When pyroxene NaGe2VO6 is calculated with r2SCAN+U, the highest magnetic moment on any atom is 1.52 Bohr magnetons, the magnetic polarization J is 0.00 T and the energy of the lowest non-ferromagnetic order relative to the ferromagnetic state is -3 meV per magnetic atom.
We ran r2SCAN meta-GGA on hexagonal intermetallic Y2FeRh3 (10-10) (space group P6_3/mmc, No. 194) and found that its surface energy γ is 1.74 J m⁻².
When Ni2V8O15 (space group C2/c) (double counting: fixed, kelvin: 600) is calculated with r2SCAN+DMFT at 600 K with a fixed double counting, the magnetic-ion contribution to the states at the poorer edge of the DMFT gap (0 if there is no gap or a wide band sets it) is 0.00 %.
We ran GGA-PBEsol on orthorhombic chromium manganese boride (CrMnB3) (space group Cmcm, No. 63) and found that its formation energy from the elements is -0.47 eV/atom.
We ran r2SCAN meta-GGA on tetragonal calcium cobalt ruthenium boride (Ca2CoRu3B4) (space group P-4m2, No. 115) and found that its net magnetic moment μ is 0.00 μ_B/atom.
When BaNi2Cu3 (space group P6/mmm) is calculated with r2SCAN meta-GGA, the shear elastic modulus is 39 GPa and the Young's modulus is 103 GPa.
We ran r2SCAN meta-GGA on trigonal intermetallic Cr5Ga (10-12) (space group P-3m1, No. 164) and found that its workfunction is 3.70 eV.
We ran r2SCAN meta-GGA on cubic lanthanum platinum oxide (La2Pt2O7) (space group Fd-3m, No. 227) and found that its shear elastic modulus is 78 GPa and its Young's modulus is 206 GPa.